First-principles data

Q: What does DFT-PBEsol give for a Se-for-As substitution (SeAs) (next to 3 Al and 1 Ga) in Ga2AlAs2Sb in P3m1, #156 (1 in every 8 substituted) (remark: doubtful)?
A: The ΔE_sub is 0.17 eV.